Task: estimate the r2SCAN result for SnAgLu in P6̄2m, no. 189 (structure optimized with r2SCAN).
Answer: resistivity–mean free path product for transport along a, constant-λ approximation 100 ×10⁻¹⁶ Ω m², c-axis ρ₀λ figure of merit in the constant-mean-free-path approximation 45.6 ×10⁻¹⁶ Ω m² and ρλ (constant λ, from direction-averaged σ) 71.6 ×10⁻¹⁶ Ω m²

Task: estimate the PBEsol result for YPt2B in P6222 (r2SCAN structure).
Answer: resistivity–mean free path product for transport along a, constant-λ approximation 82.0 ×10⁻¹⁶ Ω m², c-axis ρ₀λ figure of merit in the constant-mean-free-path approximation 44.6 ×10⁻¹⁶ Ω m² and ρλ (constant λ, from direction-averaged σ) 64.1 ×10⁻¹⁶ Ω m²

Task: estimate the r2SCAN result for Mo2CoB2 in Immm (remark: not checked against measurements).
Answer: resistivity–mean free path product for transport along a, constant-λ approximation 10.3 ×10⁻¹⁶ Ω m², (ρ₀λ)_b, constant mean free path 8.56 ×10⁻¹⁶ Ω m², c-axis ρ₀λ figure of merit in the constant-mean-free-path approximation 13.9 ×10⁻¹⁶ Ω m² and orientation-averaged ρ₀λ figure of merit in the constant-mean-free-path approximation 10.5 ×10⁻¹⁶ Ω m²

Task: estimate the PBEsol result for Ir₃Hf₅ in P6₃/mcm, no. 193 (structure optimized with r2SCAN).
Answer: resistivity–mean free path product for transport along a, constant-λ approximation 27.3 ×10⁻¹⁶ Ω m², c-axis ρ₀λ figure of merit in the constant-mean-free-path approximation 11.9 ×10⁻¹⁶ Ω m² and ρλ (constant λ, from direction-averaged σ) 19.1 ×10⁻¹⁶ Ω m²

Task: estimate the r2SCAN result for CrB-type ScSi (remark: not checked against measurements).
Answer: resistivity–mean free path product for transport along a, constant-λ approximation 41.7 ×10⁻¹⁶ Ω m², (ρ₀λ)_b, constant mean free path 29.8 ×10⁻¹⁶ Ω m², c-axis ρ₀λ figure of merit in the constant-mean-free-path approximation 7.00 ×10⁻¹⁶ Ω m² and orientation-averaged ρ₀λ figure of merit in the constant-mean-free-path approximation 15.0 ×10⁻¹⁶ Ω m²

Q: What does LAK give for LaCu2 in P6/mmm (remark: not checked against measurements)?
A: The resistivity–mean free path product for transport along a, constant-λ approximation is 10.1 ×10⁻¹⁶ Ω m², the c-axis ρ₀λ figure of merit in the constant-mean-free-path approximation is 15.7 ×10⁻¹⁶ Ω m² and the orientation-averaged ρ₀λ figure of merit in the constant-mean-free-path approximation is 11.4 ×10⁻¹⁶ Ω m².

Task: estimate the r2SCAN result for CsCl-type ReTi (structure optimized with r2SCAN).
Answer: ρλ at constant λ 6.27 ×10⁻¹⁶ Ω m²

Task: estimate the r2SCAN + SOC result for ScRuSi in Pnma (r2SCAN structure, axes b < a < c).
Answer: resistivity–mean free path product for transport along a, constant-λ approximation 25.0 ×10⁻¹⁶ Ω m², (ρ₀λ)_b, constant mean free path 9.86 ×10⁻¹⁶ Ω m², c-axis ρ₀λ figure of merit in the constant-mean-free-path approximation 13.7 ×10⁻¹⁶ Ω m² and ρλ (constant λ, from direction-averaged σ) 14.0 ×10⁻¹⁶ Ω m²

Task: estimate the HSE06 result for Pb₃Ba in R3̄m, no. 166 (structure optimized with r2SCAN).
Answer: resistivity–mean free path product for transport along a, constant-λ approximation 33.6 ×10⁻¹⁶ Ω m², c-axis ρ₀λ figure of merit in the constant-mean-free-path approximation 12.7 ×10⁻¹⁶ Ω m² and ρλ (constant λ, from direction-averaged σ) 21.7 ×10⁻¹⁶ Ω m²

Task: estimate the r2SCAN result for Zr₃Te in I4̄, no. 82 (structure optimized with r2SCAN).
Answer: resistivity–mean free path product for transport along a, constant-λ approximation 39.3 ×10⁻¹⁶ Ω m², c-axis ρ₀λ figure of merit in the constant-mean-free-path approximation 51.1 ×10⁻¹⁶ Ω m² and ρλ (constant λ, from direction-averaged σ) 42.6 ×10⁻¹⁶ Ω m²

Q: What does HSE06 give for Rh₂LiGe in Fm3̄m, no. 225 (structure optimized with r2SCAN)?
A: The ρλ at constant λ is 11.0 ×10⁻¹⁶ Ω m².

Q: What does r2SCAN + SOC give for IrLaSi₃ in I4mm, no. 107 (structure optimized with r2SCAN)?
A: The resistivity–mean free path product for transport along a, constant-λ approximation is 21.3 ×10⁻¹⁶ Ω m², the c-axis ρ₀λ figure of merit in the constant-mean-free-path approximation is 18.9 ×10⁻¹⁶ Ω m² and the ρλ (constant λ, from direction-averaged σ) is 20.5 ×10⁻¹⁶ Ω m².